compound & symmetry & system & theory & volume [Å³/atom] \\
\hline
trigonal W₃Nb₃Al₂C₄ & P3m1, No. 156 & - & r2SCAN meta-GGA & 12.9 \\
orthorhombic CsTlCoO₂ & Cccm, No. 66 & - & PBE+U & 20.2 \\
HfTi3O8 & Pm & +2% biaxial strain in the (001) plane & PET-OMAD-S (machine-learned potential) & 17.6 \\
BaPbHf2O6 & P4/mmm & - & DFT (PBEsol) & 14.2 \\